First-principles data

Ca2NiN2 (space group I4/mmm) by r2SCAN meta-GGA → calculated energy gap 0.93 eV
YIn3N4 (space group Cm) by HSE06 hybrid DFT → calculated energy gap 1.34 eV
MgCdZn2Te4 (space group I-4) by DD-RSH-CAM with spin-orbit coupling → calculated energy gap 2.51 eV
Y3ScO6 (space group R-3) by HSE06 hybrid DFT → calculated energy gap 6.22 eV